Calculated properties

Within PBEsol, tetragonal Pb₃S₂Se (110) [I4/mmm] (6.0 Å thick) is found to have a CBM depth below vacuum of 3.03 eV.

Within HSE06@PBE, a (101̄0) surface slab of zinc(II) sulfide (about 10 Å thick, with selenium in place of the outermost sulfur) is found to have a CBM depth below vacuum of 3.48 eV.

A (100)-oriented surface of matlockite (PbFCl) [P4/nmm] (10.2 Å thick) was studied in HSE06, where its CBM depth below vacuum equals 2.41 eV.

Within r2SCAN, the (001) surface of HfO2 [Pbca] (15.1 Å film) is found to have a CBM depth below vacuum of 3.68 eV. Experiment gives HfO2 (phase not stated) an electron affinity of 2.5 eV.

cubic strontium dihydride (111) [Fm3̄m] (16.9 Å thick) was studied in PBE, where its CBM depth below vacuum equals 2.72 eV.

Within PBEsol, monoclinic ordered Zr₀.₅Ti₀.₅O₂ (010) [Pc] (5.0 Å thick) is found to have a CBM depth below vacuum of 4.41 eV.

Within rev-vdW-DF2, an ultrathin sheet of GeSb₂Se₄ (remark: doubtful) is found to have a CBM depth below vacuum of 4.96 eV.

Within HSE06+D3(BJ), monoclinic InAl₂AsSb₂ (010) [Cm] (8.7 Å thick) is found to have a CBM depth below vacuum of 3.74 eV.

Within PBEsol, trigonal calcium nitride chloride (112̄0) [P3̄m1] (5.4 Å thick) is found to have a CBM depth below vacuum of 1.37 eV.

A neutral S antisite on the Se site (S_Se) (site 1 of 2) in a sheet of Hf₃S₄Se₂ (27 atoms/cell) was studied in PBE, where its CBM depth below vacuum equals 5.03 eV.

A (111) surface slab of disodium sulfide (about 11 Å thick, with lithium in place of the outermost sodium) was studied in PBE+D3(BJ), where its CBM depth below vacuum equals 2.36 eV.

orthorhombic InGaAlP₃ (010) [Imm2] (8.0 Å thick) was studied in r2SCAN, where its CBM depth below vacuum equals 4.08 eV.

Within LDA, cubic caesium chloride (110) [Pm3̄m] (8.4 Å thick) is found to have a CBM depth below vacuum of 1.22 eV.

Within PBE, the (11-20) surface of InGaNAs [R3m] (7.4 Å film) is found to have a CBM depth below vacuum of 4.39 eV.

Within r2SCAN, trigonal Ga₂AlBAs₄ (112̄0) [P3m1] (3.8 Å thick) is found to have a CBM depth below vacuum of 3.88 eV.

Within HSE06@PBE, the (001) surface of diamond cubic Si [Fd-3m] (21.7 Å film, hydrogen-capped) is found to have a CBM depth below vacuum of 3.72 eV.